Relaxed structures from a DFT study of these cases:
- an O vacancy with added H near the interface of amorphous Al2O3 on β-Ga2O3(-201)
- an O vacancy near the interface of amorphous Al2O3 on β-Ga2O3(-201)

They can include metastable forms and reference structures, such as a clean host or a free molecule. Learned potentials proposed many of the starting structures, and made any amorphous part.

A periodic cell (Al48Ga60HO161, charge +3), relaxed in r2SCAN:
270
Lattice="10.5862 0 0 0.3246 10.5813 0 0 0 25.3893" pbc="T T T"
Al 0.457 9.934 0.019
Ga 5.965 8.665 0.115
Ga 3.686 6.644 0.189
Ga 9.885 2.238 0.33
Ga 7.817 0.121 0.403
Ga 1.692 4.229 0.404
O 3.372 4.848 0.835
O 5.448 6.933 0.816
O 0.981 2.679 1.099
O 6.232 4.001 1.137
O 0.388 5.499 1.081
O 7.579 9.072 1.082
O 4.762 9.919 1.118
O 9.577 0.441 1.21
O 3.88 1.897 1.218
O 8.391 6.126 1.174
O 6.654 1.39 1.299
O 2.619 7.657 1.294
O 1.834 10.406 1.311
O 8.853 3.34 1.448
O 10.463 8.47 1.359
Ga 6.467 5.851 2
Ga 4.343 3.74 2.053
Ga 8.683 7.977 2.143
Ga 3.21 9.258 2.126
Ga 2.07 1.58 2.193
Ga 1.053 7.139 2.214
Ga 5.067 0.776 2.374
Ga 7.28 2.867 2.443
Ga 9.425 4.891 2.441
Ga 10.823 10.075 2.634
O 4.958 5.275 3.13
O 2.792 3.162 3.183
O 7.15 7.334 3.205
O 3.305 0.366 3.264
O 5.513 2.526 3.303
O 7.695 4.606 3.335
O 9.923 6.663 3.256
O 1.489 8.804 3.399
O 0.631 1.042 3.493
O 2.068 6.011 3.469
O 4.27 8.176 3.454
O 10.533 3.926 3.629
O 9.216 9.386 3.568
O 6.415 10.27 3.562
O 8.319 1.769 3.661
Ga 3.799 6.459 3.94
Ga 5.976 8.527 3.95
Ga 7.761 0.125 4.138
Ga 1.699 4.31 4.076
Ga 10.034 2.242 4.152
H 8.536 8.48 5.035
Ga 3.157 0.559 5.087
Ga 5.357 2.702 5.127
Ga 9.955 6.685 5.082
Ga 7.591 4.681 5.154
Ga 1.485 8.938 5.211
O 4.862 1.011 5.647
O 7.067 3.026 5.761
O 9.247 5.179 5.785
O 0.899 7.306 5.795
O 3.144 9.456 5.755
O 2.077 1.761 5.942
O 4.199 3.851 5.918
O 6.373 5.847 5.852
O 3.695 6.618 5.875
O 8.706 8.005 5.882
O 6.018 8.701 5.94
O 0.341 10.217 5.92
O 9.87 2.377 6.017
O 1.494 4.503 5.954
O 7.683 0.058 6.074
Ga 6.966 7.284 6.827
Ga 5.838 0.02 6.856
Ga 4.822 5.339 6.941
Ga 4.114 8.341 6.947
Ga 9.481 9.714 6.929
Ga 0.583 1.193 6.994
Ga 2.701 3.257 6.996
Ga 10.324 4.135 7.014
Ga 1.936 6.223 6.983
Ga 8.13 2.067 7.05
O 5.315 7.114 7.94
O 9.343 0.783 7.988
O 6.571 1.399 7.986
O 0.944 2.909 8.008
O 8.747 3.596 8.038
O 3.122 5.019 7.999
O 0.347 5.689 8.004
O 2.558 7.785 7.974
O 4.813 9.877 7.968
O 8.084 6.487 8.119
O 1.602 0.059 8.187
O 3.778 2.16 8.175
O 5.919 4.303 8.176
O 10.27 8.551 8.154
Ga 3.295 0.489 8.778
Ga 5.44 2.634 8.805
Ga 7.579 4.8 8.787
Ga 9.779 6.877 8.787
Ga 1.411 8.974 8.768
Ga 5.184 7.313 9.824
Ga 9.168 0.924 9.865
Ga 0.792 3.058 9.884
Ga 2.993 5.178 9.884
O 6.915 7.651 10.307
O 9.099 9.775 10.296
O 0.299 1.357 10.363
O 2.505 3.484 10.374
O 4.697 5.629 10.39
O 3.119 0.669 10.618
O 8.008 2.122 10.615
O 5.287 2.805 10.649
O 10.211 4.263 10.623
O 7.484 4.905 10.64
O 9.674 7.011 10.632
O 4.026 8.495 10.598
O 1.276 9.101 10.61
O 5.853 0.031 10.685
O 1.83 6.374 10.655
Ga 7.424 9.317 10.818
Ga 1.343 0.328 11.628
Ga 8.667 3.654 11.64
Ga 2.488 7.896 11.648
Ga 10.166 8.754 11.629
Ga 6.445 1.608 11.709
Ga 3.512 2.459 11.677
Ga 5.673 4.568 11.705
Ga 0.262 5.788 11.69
Ga 7.886 6.577 11.676
Ga 4.594 10.053 11.682
O 8.356 8.364 12.401
O 1.957 1.856 12.61
O 4.106 4.014 12.639
O 10.693 10.317 12.592
O 4.699 1.223 12.736
O 6.92 3.325 12.724
O 6.314 6.103 12.669
O 2.864 9.639 12.661
O 7.53 0.419 12.783
O 9.709 2.592 12.807
O 1.298 4.705 12.837
O 9.109 5.485 12.757
O 0.633 7.568 12.785
O 5.726 8.927 12.785
O 3.465 6.88 12.933
Ga 9.218 0.92 13.365
Ga 0.805 3.038 13.409
Ga 2.953 5.192 13.479
Ga 5.16 7.298 13.475
Ga 7.338 9.4 13.569
Al 2.775 9.76 14.451
Al 4.646 1.235 14.557
Al 6.881 3.407 14.552
Al 9.127 5.533 14.603
Al 0.547 7.67 14.628
O 4.45 10.154 14.91
O 6.295 1.768 14.965
O 8.548 3.907 15.034
O 1.281 0.293 15.122
O 10.766 5.995 15.103
O 9.06 0.995 15.181
O 0.722 2.959 15.223
O 5.657 4.564 15.194
O 2.148 8.264 15.162
O 2.873 5.085 15.274
O 7.992 6.733 15.273
O 5.329 7.41 15.306
O 7.25 9.52 15.336
O 3.505 2.34 15.359
O 9.947 8.79 15.383
Al 6.429 6.103 15.926
Al 1.832 1.751 16.025
Al 4.051 3.927 16.11
Al 7.277 0.741 16.169
Al 9.623 2.781 16.217
Al 5.523 9.074 16.211
Al 10.481 10.389 16.178
Al 1.343 5.175 16.459
Al 8.447 8.326 16.479
O 5.596 0.176 17.047
O 7.941 2.328 17.011
Al 2.316 8.336 16.986
O 0.085 1.411 17.116
O 10.452 4.206 17.187
O 1.475 6.805 17.335
O 3.925 9.08 17.262
O 8.695 10.245 17.266
O 2.632 4.184 17.428
O 6.946 5.263 17.374
O 6.721 8.096 17.355
O 1.016 9.498 17.435
O 2.578 1.066 17.554
O 5.086 3.54 17.66
O 9.293 7.203 17.705
Al 4.061 0.175 17.935
Al 6.961 3.42 18.094
Al 1.047 0.459 18.294
Al 8.212 5.936 18.373
Al 3.795 4.117 18.727
Al 0.314 7.408 18.703
Al 7.77 0.508 18.875
Al 10.199 4.09 18.924
O 8.446 4.245 18.995
O 6.617 1.901 19.148
Al 6.601 8.249 19.138
O 10.682 5.736 19.554
O 2.087 7.901 19.609
O 4.356 0.439 19.678
O 4.159 5.559 19.665
O 7.467 6.787 19.727
O 4.901 8.331 19.725
O 7.521 9.608 19.739
O 0.451 2.85 19.849
O 9.127 0.667 19.923
O 10.288 8.574 19.927
O 1.152 0.161 19.957
O 3.48 2.927 19.993
Al 3.585 7.167 20.125
Al 5.207 2.056 20.272
Al 1.931 3.047 20.807
Al 1.222 9.095 20.845
Al 4.395 9.705 20.804
Al 10.522 1.257 20.912
Al 9.051 9.573 20.881
O 5.807 3.709 20.955
Al 5.02 5.288 21.332
Al 0.321 5.803 21.301
Al 7.978 6.468 21.396
O 1.655 4.637 21.661
O 9.241 5.22 21.846
O 4.069 6.846 21.814
O 2.895 9.407 21.771
O 1.562 1.804 21.948
O 8.642 8.004 21.926
O 10.597 10.217 21.941
O 5.405 1.461 21.972
O 0.906 7.303 21.998
O 6.398 6.223 22.081
O 5.512 9.305 22.11
O 9.494 2.188 22.253
O 8.138 10.506 22.349
Al 6.149 0.051 22.748
Al 5.606 3.127 22.738
O 4.289 4.394 22.764
Al 5.474 7.619 22.823
Al 8.895 3.723 22.889
Al 9.257 0.624 23.21
Al 2.645 4.742 23.15
O 7.194 3.693 23.472
Al 3.095 9.383 23.554
Al 1.732 1.697 23.664
Al 0.974 7.351 23.726
Al 8.617 8.287 23.662
O 6.913 7.948 24.004
O 3.046 0.507 24.1
O 2.062 3.383 24.142
O 2.174 6.095 24.231
O 4.258 8.124 24.21
O 9.862 7.041 24.251
O 1.521 8.926 24.281
O 0.233 1.013 24.378
O 5.271 2.413 24.398
O 9.739 4.122 24.429
O 9.4 9.715 24.432
O 6.2 10.488 24.519
O 8.251 1.667 24.702
Al 4.481 0.974 25.109
Al 6.824 2.885 25.099
Al 9.576 5.652 25.28

A periodic cell (Al48Ga60HO161, charge +3), relaxed in r2SCAN:
270
Lattice="10.5862 0 0 0.3246 10.5813 0 0 0 25.3893" pbc="T T T"
Al 0.48 9.934 0.015
Ga 5.998 8.668 0.127
Ga 3.709 6.653 0.189
Ga 9.904 2.254 0.328
Ga 7.853 0.125 0.415
Ga 1.706 4.248 0.395
O 3.394 4.854 0.824
O 5.471 6.941 0.823
O 1.004 2.693 1.089
O 6.249 3.997 1.13
O 0.404 5.513 1.089
O 7.612 9.075 1.092
O 4.791 9.919 1.131
O 9.612 0.457 1.198
O 3.899 1.897 1.218
O 8.404 6.13 1.179
O 6.674 1.385 1.299
O 2.657 7.661 1.309
O 10.514 8.479 1.337
O 1.868 10.419 1.303
O 8.874 3.355 1.455
Ga 4.365 3.741 2.038
Ga 6.499 5.856 1.997
Ga 3.235 9.266 2.14
Ga 2.099 1.599 2.18
Ga 1.069 7.156 2.22
Ga 8.727 8 2.176
Ga 5.101 0.771 2.382
Ga 7.304 2.867 2.442
Ga 9.428 4.925 2.465
Ga 10.879 10.097 2.62
O 4.982 5.273 3.121
O 2.806 3.182 3.182
O 7.171 7.337 3.218
O 3.332 0.373 3.267
O 5.525 2.524 3.293
O 7.692 4.614 3.334
O 9.918 6.706 3.275
O 1.556 8.831 3.402
O 0.67 1.066 3.487
O 2.087 6.028 3.452
O 4.306 8.195 3.491
O 9.313 9.406 3.514
O 8.331 1.756 3.647
O 10.537 3.938 3.617
O 6.45 10.274 3.594
Ga 3.821 6.465 3.895
Ga 6.021 8.532 3.977
Ga 7.832 0.076 4.123
Ga 10.039 2.251 4.116
Ga 1.692 4.338 4.053
Ga 3.128 0.583 5.073
Ga 5.352 2.729 5.106
Ga 9.765 6.907 5.117
Ga 7.581 4.726 5.154
Ga 1.496 8.946 5.218
O 4.815 1.054 5.671
O 7.05 3.068 5.755
O 9.23 5.26 5.76
O 3.687 6.61 5.843
O 0.843 7.334 5.772
O 3.149 9.497 5.83
O 2.051 1.769 5.944
O 4.193 3.875 5.9
O 1.48 4.522 5.935
O 6.37 5.908 5.869
O 0.327 10.215 5.903
O 7.697 0.154 6.032
O 9.859 2.403 5.984
O 5.931 8.781 6.018
O 8.611 8.077 6.062
Ga 5.89 0.056 6.751
Ga 4.115 8.237 6.849
Ga 4.83 5.345 6.933
Ga 7.045 7.322 6.851
Ga 9.448 9.619 6.857
Ga 0.525 1.196 6.965
Ga 8.131 2.048 6.997
Ga 2.666 3.296 6.954
Ga 10.29 4.17 6.966
Ga 1.879 6.237 6.953
O 2.573 7.792 7.941
O 9.326 0.75 7.953
O 6.559 1.402 7.962
O 0.917 2.916 7.986
O 8.741 3.575 8.013
O 3.109 5.047 7.975
O 0.337 5.685 8.006
O 5.321 7.161 7.953
O 1.568 0.068 8.167
O 3.747 2.237 8.159
O 5.911 4.316 8.178
O 8.066 6.451 8.2
O 10.297 8.557 8.187
O 4.896 10.049 8.177
Ga 3.149 0.656 8.801
Ga 5.436 2.643 8.773
Ga 7.587 4.765 8.795
Ga 9.77 6.888 8.78
Ga 1.426 8.966 8.762
H 5.429 10.026 9.016
Ga 9.155 0.89 9.82
Ga 5.177 7.264 9.843
Ga 0.751 3.055 9.852
Ga 2.967 5.158 9.855
O 6.898 7.627 10.343
O 9.084 9.753 10.308
O 0.279 1.346 10.351
O 2.47 3.467 10.364
O 4.673 5.589 10.39
O 3.092 0.672 10.633
O 7.99 2.079 10.599
O 5.266 2.766 10.626
O 10.18 4.247 10.62
O 1.819 6.356 10.649
O 9.67 6.998 10.64
O 4.022 8.472 10.598
O 1.286 9.097 10.61
O 6.133 10.532 10.605
O 7.46 4.863 10.653
Ga 7.431 9.283 10.879
Ga 1.312 0.317 11.635
Ga 8.647 3.617 11.631
Ga 2.475 7.874 11.648
Ga 10.168 8.726 11.617
Ga 6.422 1.583 11.676
Ga 3.483 2.446 11.672
Ga 5.663 4.539 11.704
Ga 0.248 5.768 11.682
Ga 7.88 6.541 11.681
Ga 4.567 10.023 11.701
O 8.358 8.329 12.426
O 1.939 1.837 12.618
O 4.095 3.982 12.636
O 10.675 10.292 12.592
O 7.495 0.363 12.735
O 4.698 1.184 12.713
O 6.904 3.285 12.717
O 6.301 6.071 12.675
O 2.856 9.624 12.663
O 9.686 2.56 12.799
O 1.283 4.682 12.827
O 9.103 5.464 12.759
O 0.64 7.553 12.783
O 5.726 8.9 12.78
O 3.459 6.856 12.928
Ga 9.181 0.889 13.346
Ga 0.778 3.019 13.403
Ga 2.938 5.167 13.47
Ga 5.152 7.271 13.478
Ga 7.333 9.359 13.589
Al 4.644 1.213 14.546
Al 6.878 3.385 14.547
Al 2.77 9.741 14.454
Al 9.123 5.52 14.602
Al 0.545 7.654 14.628
O 6.293 1.742 14.95
O 4.448 10.133 14.9
O 8.545 3.892 15.026
O 1.274 0.275 15.117
O 10.763 5.98 15.1
O 9.037 0.962 15.163
O 0.71 2.939 15.216
O 5.655 4.543 15.19
O 2.146 8.246 15.165
O 3.503 2.321 15.348
O 2.867 5.063 15.264
O 7.987 6.718 15.273
O 5.327 7.393 15.307
O 7.243 9.503 15.347
O 9.94 8.771 15.382
Al 6.426 6.082 15.924
Al 1.825 1.734 16.015
Al 4.048 3.907 16.106
Al 7.271 0.727 16.17
Al 9.62 2.775 16.217
Al 5.517 9.059 16.22
Al 10.472 10.374 16.17
Al 1.344 5.166 16.459
Al 8.443 8.312 16.487
O 5.586 0.168 17.04
O 7.936 2.32 16.996
Al 2.31 8.325 16.992
O 0.072 1.396 17.105
O 10.457 4.193 17.185
O 1.471 6.793 17.334
O 3.92 9.072 17.261
O 8.691 10.235 17.267
O 2.638 4.179 17.425
O 6.944 5.251 17.376
O 6.719 8.087 17.362
O 1.008 9.488 17.431
O 2.567 1.056 17.547
O 5.087 3.523 17.654
O 9.291 7.19 17.708
Al 4.054 0.169 17.935
Al 6.962 3.407 18.091
Al 1.035 0.45 18.291
Al 8.21 5.924 18.378
Al 3.803 4.113 18.725
Al 0.313 7.397 18.706
Al 7.777 0.495 18.881
Al 10.205 4.082 18.925
O 8.451 4.231 18.988
O 6.624 1.889 19.143
Al 6.607 8.24 19.145
O 10.686 5.727 19.554
O 2.092 7.892 19.602
O 4.359 0.434 19.675
O 4.17 5.556 19.66
O 7.472 6.777 19.733
O 4.905 8.327 19.725
O 7.529 9.598 19.744
O 0.462 2.842 19.844
O 9.14 0.661 19.918
O 10.293 8.565 19.927
O 1.16 0.151 19.952
O 3.489 2.922 19.988
Al 3.591 7.162 20.126
Al 5.214 2.05 20.27
Al 1.941 3.042 20.805
Al 1.23 9.086 20.845
Al 4.405 9.701 20.805
Al 10.534 1.25 20.913
O 5.818 3.704 20.947
Al 9.06 9.567 20.888
Al 5.032 5.284 21.329
Al 0.331 5.798 21.302
Al 7.989 6.465 21.404
O 1.667 4.634 21.655
O 9.252 5.215 21.846
O 4.079 6.839 21.812
O 2.906 9.4 21.768
O 1.575 1.798 21.944
O 8.651 8.001 21.931
O 10.607 10.211 21.938
O 5.415 1.455 21.968
O 0.916 7.3 21.997
O 6.407 6.219 22.086
O 5.524 9.3 22.11
O 9.507 2.186 22.249
O 8.15 10.508 22.348
Al 5.62 3.121 22.735
Al 6.161 0.047 22.751
O 4.302 4.387 22.758
Al 5.485 7.615 22.829
Al 8.909 3.719 22.891
Al 2.659 4.741 23.146
Al 9.271 0.624 23.214
O 7.207 3.689 23.467
Al 3.111 9.379 23.552
Al 1.75 1.696 23.662
Al 0.984 7.348 23.727
Al 8.631 8.283 23.67
O 6.927 7.946 24.008
O 3.063 0.503 24.098
O 2.078 3.383 24.136
O 2.179 6.089 24.231
O 4.269 8.115 24.209
O 9.873 7.035 24.25
O 1.537 8.923 24.276
O 0.25 1.013 24.369
O 5.287 2.406 24.394
O 9.755 4.122 24.431
O 9.415 9.715 24.431
O 6.21 10.481 24.519
O 8.267 1.669 24.701
Al 4.498 0.969 25.111
Al 6.838 2.882 25.097
Al 9.589 5.65 25.292

A periodic cell (Al48Ga60HO161, charge +3), relaxed in r2SCAN:
270
Lattice="10.5862 0 0 0.3246 10.5813 0 0 0 25.3893" pbc="T T T"
Al 0.467 9.93 0.012
Ga 5.98 8.659 0.12
Ga 3.69 6.643 0.186
Ga 9.89 2.246 0.329
Ga 7.832 0.115 0.409
Ga 1.694 4.235 0.404
O 3.38 4.844 0.827
O 5.453 6.926 0.806
O 0.991 2.68 1.093
O 6.239 3.99 1.14
O 0.393 5.501 1.093
O 7.594 9.064 1.088
O 4.777 9.916 1.119
O 9.593 0.447 1.197
O 3.891 1.894 1.219
O 8.389 6.101 1.181
O 6.662 1.376 1.307
O 2.624 7.654 1.289
O 10.48 8.465 1.337
O 1.85 10.408 1.297
O 8.862 3.33 1.472
Ga 4.347 3.734 2.046
Ga 6.471 5.842 1.989
Ga 3.216 9.252 2.123
Ga 2.087 1.583 2.178
Ga 1.048 7.145 2.219
Ga 8.704 7.984 2.172
Ga 5.085 0.76 2.382
Ga 7.292 2.845 2.454
Ga 9.404 4.907 2.477
Ga 10.845 10.081 2.615
O 4.958 5.269 3.124
O 2.791 3.168 3.185
O 7.152 7.309 3.187
O 3.317 0.364 3.254
O 5.515 2.516 3.304
O 9.891 6.686 3.28
O 7.682 4.569 3.366
O 4.283 8.176 3.44
O 1.512 8.808 3.385
O 0.656 1.04 3.488
O 2.067 6.017 3.452
O 9.28 9.399 3.53
O 10.523 3.918 3.624
O 6.43 10.257 3.593
O 8.308 1.739 3.691
Ga 3.796 6.464 3.909
Ga 5.998 8.501 3.939
Ga 10.033 2.228 4.117
Ga 1.678 4.327 4.055
Ga 7.797 0.059 4.159
Ga 3.1 0.563 5.062
Ga 5.326 2.712 5.112
Ga 9.742 6.88 5.121
Ga 7.577 4.659 5.185
Ga 1.442 8.932 5.199
O 4.796 1.042 5.663
O 7.017 3.007 5.833
O 9.22 5.228 5.772
O 0.812 7.321 5.777
O 3.097 9.467 5.756
O 2.033 1.761 5.929
O 4.181 3.863 5.913
O 1.472 4.513 5.938
O 6.365 5.856 5.855
O 3.662 6.627 5.851
O 5.936 8.685 5.908
O 10.87 10.207 5.921
O 9.863 2.374 5.991
O 7.611 0.156 6.111
O 8.598 8.063 6.067
Ga 6.089 10.484 6.698
Ga 7.026 7.284 6.824
Ga 4.802 5.374 6.911
Ga 1.882 6.239 6.944
Ga 4.09 8.323 6.915
Ga 9.42 9.595 6.884
Ga 0.548 1.169 6.981
Ga 8.181 2.016 6.98
Ga 2.65 3.277 6.955
Ga 10.294 4.162 6.98
O 5.326 7.131 7.923
O 4.802 9.881 7.944
O 9.286 0.742 7.986
O 0.909 2.91 7.986
O 8.726 3.546 8.012
O 3.108 5.036 7.979
O 0.336 5.677 8.01
O 2.546 7.777 7.957
O 6.443 1.357 8.148
O 1.577 0.056 8.182
O 3.705 2.179 8.152
O 5.899 4.325 8.161
O 8.061 6.425 8.188
O 10.273 8.549 8.207
Ga 3.273 0.485 8.742
Ga 5.273 2.769 8.827
Ga 7.581 4.746 8.796
Ga 9.759 6.869 8.783
Ga 1.405 8.963 8.765
H 6.528 0.818 8.97
Ga 5.213 7.314 9.801
Ga 9.215 0.914 9.869
Ga 0.805 3.075 9.854
Ga 2.99 5.21 9.856
O 6.932 7.659 10.324
O 9.119 9.779 10.33
O 0.333 1.369 10.357
O 2.519 3.506 10.361
O 4.703 5.636 10.38
O 5.921 0.062 10.612
O 3.149 0.679 10.592
O 8.027 2.108 10.609
O 10.222 4.264 10.619
O 9.683 7.007 10.643
O 4.059 8.505 10.586
O 1.306 9.112 10.615
O 5.281 2.821 10.662
O 7.48 4.878 10.652
O 1.84 6.392 10.655
Ga 7.453 9.306 10.879
Ga 1.367 0.33 11.621
Ga 8.686 3.651 11.64
Ga 2.517 7.909 11.639
Ga 10.197 8.75 11.633
Ga 4.618 10.071 11.647
Ga 6.471 1.624 11.727
Ga 3.519 2.481 11.676
Ga 5.682 4.588 11.714
Ga 0.277 5.792 11.687
Ga 7.912 6.568 11.667
O 8.386 8.354 12.427
O 1.98 1.86 12.603
O 4.121 4.024 12.648
O 10.723 10.32 12.594
O 4.728 1.217 12.714
O 6.932 3.318 12.729
O 6.335 6.114 12.669
O 5.773 8.952 12.743
O 2.896 9.65 12.651
O 7.55 0.407 12.775
O 9.728 2.588 12.802
O 1.319 4.71 12.83
O 9.123 5.474 12.756
O 0.653 7.569 12.79
O 3.491 6.895 12.926
Ga 9.241 0.916 13.364
Ga 0.823 3.043 13.403
Ga 2.968 5.21 13.479
Ga 5.187 7.325 13.455
Ga 7.373 9.396 13.589
Al 2.792 9.761 14.444
Al 4.663 1.232 14.545
Al 6.898 3.406 14.559
Al 9.142 5.535 14.602
Al 0.561 7.673 14.63
O 4.472 10.149 14.894
O 6.31 1.763 14.956
O 8.566 3.908 15.029
O 1.301 0.297 15.115
O 0.195 5.997 15.1
O 9.072 0.993 15.178
O 0.739 2.962 15.217
O 5.673 4.565 15.191
O 2.163 8.268 15.159
O 3.523 2.34 15.348
O 2.889 5.093 15.273
O 8.009 6.736 15.271
O 5.353 7.423 15.287
O 7.264 9.523 15.347
O 9.959 8.793 15.384
Al 6.444 6.109 15.92
Al 1.848 1.754 16.02
Al 4.066 3.927 16.105
Al 7.288 0.745 16.174
Al 9.638 2.786 16.215
Al 5.535 9.078 16.212
Al 10.493 10.393 16.179
Al 1.357 5.178 16.459
Al 8.461 8.328 16.487
O 5.605 0.181 17.042
O 7.949 2.337 16.998
Al 2.326 8.341 16.985
O 0.098 1.416 17.11
O 10.467 4.207 17.185
O 1.486 6.809 17.332
O 3.937 9.084 17.255
O 8.706 10.251 17.269
O 2.646 4.182 17.421
O 6.959 5.267 17.37
O 6.73 8.095 17.355
O 1.03 9.507 17.431
O 2.591 1.071 17.55
O 5.099 3.54 17.654
O 9.306 7.203 17.707
Al 4.072 0.178 17.935
Al 6.972 3.421 18.092
Al 1.059 0.467 18.294
Al 8.223 5.936 18.374
Al 3.807 4.115 18.724
Al 0.328 7.405 18.709
Al 7.781 0.503 18.883
Al 10.212 4.089 18.923
O 8.458 4.243 18.989
O 6.629 1.9 19.143
Al 6.61 8.245 19.141
O 10.692 5.733 19.555
O 2.095 7.898 19.606
O 4.369 0.437 19.676
O 4.169 5.558 19.662
O 7.479 6.784 19.728
O 4.908 8.329 19.721
O 7.533 9.603 19.739
O 0.465 2.847 19.844
O 9.141 0.667 19.922
O 10.298 8.573 19.927
O 1.164 0.16 19.955
O 3.491 2.924 19.987
Al 3.593 7.165 20.126
Al 5.22 2.054 20.272
Al 1.943 3.044 20.806
Al 1.232 9.094 20.846
Al 4.408 9.703 20.803
Al 10.534 1.256 20.915
Al 9.062 9.57 20.887
O 5.818 3.707 20.952
Al 5.029 5.285 21.332
Al 0.33 5.799 21.304
Al 7.988 6.466 21.401
O 1.666 4.634 21.658
O 9.25 5.215 21.848
O 4.079 6.842 21.812
O 2.907 9.404 21.767
O 1.573 1.802 21.947
O 8.651 8.002 21.93
O 10.608 10.215 21.939
O 5.415 1.458 21.97
O 0.913 7.299 21.999
O 6.406 6.221 22.08
O 5.527 9.301 22.106
O 9.504 2.188 22.252
O 8.148 10.512 22.342
Al 6.161 0.048 22.749
Al 5.615 3.123 22.74
O 4.297 4.388 22.76
Al 5.482 7.617 22.826
Al 8.904 3.719 22.894
Al 9.266 0.624 23.212
Al 2.654 4.737 23.151
O 7.202 3.692 23.473
Al 3.103 9.38 23.552
Al 1.742 1.695 23.665
Al 0.979 7.345 23.729
Al 8.627 8.275 23.671
O 6.921 7.942 24.006
O 3.056 0.503 24.099
O 2.067 3.381 24.141
O 2.179 6.09 24.229
O 4.265 8.122 24.205
O 9.867 7.026 24.254
O 1.528 8.923 24.272
O 0.24 1.011 24.369
O 5.281 2.406 24.398
O 9.745 4.111 24.44
O 9.406 9.71 24.427
O 6.211 10.482 24.518
O 8.255 1.665 24.703
Al 4.492 0.966 25.112
Al 6.831 2.882 25.102
Al 9.582 5.642 25.297
